According to r²SCAN, K5Pr4Si4O16F (I-4) has a ⟨V$_{Bader}$⟩(K) of 17.5 Å^3, a ⟨V$_{Bader}$⟩(Pr) of 16.9 Å^3, a ⟨V$_{Bader}$⟩(Si) of 2.8 Å^3, a ⟨V$_{Bader}$⟩(O) of 15.3 Å^3 and a ⟨V$_{Bader}$⟩(F) of 13.1 Å^3.
According to r2SCAN+rVV10, AuSb2S2 (P21/m) has a D(E$_F$) of 0.18 per eV per atom.
According to r2SCAN+U, triclinic CaNi$_2$(P$_2$O$_7$)$_2$ (P1) has an effective hole mass 15° away from the [1$\bar{1}$1] direction of 6.7 m₀, an effective hole mass 18° away from the [011] direction of 14 m₀ and an effective hole mass 4° away from the [11$\bar{1}$] direction of 28 m₀.
According to r2SCAN+U shifted to the HSE06 gap, monoclinic TlV$_4$O$_8$ (Cm) has an index of refraction at 589 nm for light polarized 21° from the c-axis of 2.44, an index of refraction along b at a wavelength of 589 nm of 2.41 and a refractive index at 589 nm for light polarized at 24° to a of 2.68.
According to r²SCAN, hexagonal NbCoAl (P$\bar{6}$2m) has a nearest-neighbour Co–Al distance of 2.41 angstrom and a nearest-neighbour Nb–Co distance of 2.64 angstrom.
According to r²SCAN, orthorhombic Sc$_3$InS (Pnma) has a plasma frequency ω$_p$ of 2.15 eV, a r.m.s. Fermi speed of 2.54 ×10⁵ m/s, a figure of merit ρ$_{0λ}$ of 31.1 ×10⁻¹⁶ Ω m², a minimum plasma frequency of 0.87 eV, a maximum plasma energy ħω_p of 3.39 eV and a resistivity × MFP along the best axis of 14.0 ×10⁻¹⁶ Ω m².
At the r²SCAN level, cubic Ca$_{12}$Ag$_6$Ga (Im$\bar{3}$) shows a number of electrons outside the atoms per formula unit of 0.53.
According to r2SCAN+rVV10, orthorhombic Ba$_2$TbInSe$_5$ (Cmc2$_1$) has an elastic shear modulus of 23.1 GPa, a Young's modulus of 58.3 GPa, a Poisson's ratio σ of 0.26, a ρ$_{calc}$ of 5.85 g cm⁻³, a modulus of hydrostatic compression of 39.8 GPa and a universal anisotropic index of 0.51.
According to r2SCAN+rVV10, triclinic P$_{15}$H (P$\bar{1}$) has an avg. Bader charge (P) of 0.03 e and an avg. Bader charge (H) of -0.46 e.
According to r2SCAN+rVV10, tetragonal Tl$_4$HgBr$_6$ (P4/mnc) has a first-order pressure coefficient of the electronic gap of -132 meV/GPa, a computed volume deformation potential of the band gap a$_V$ of 2.97 eV, a computed direct band gap deformation potential ∂E$_g$,dir/∂ln V of 2.97 eV and a modulus of hydrostatic compression of 22.4 GPa.
According to r²SCAN, W7Co6 (R-3m) has a ⟨V$_{Bader}$⟩(W) of 14.8 Å^3 and a ⟨V$_{Bader}$⟩(Co) of 10.9 Å^3.
According to r²SCAN, orthorhombic Y$_4$GeCSb (Cmcm) has an imaginary part of the dielectric constant due to interband transitions at 3 eV of 12 and an imaginary part of the dielectric constant due to interband transitions at 5 eV of 8.4.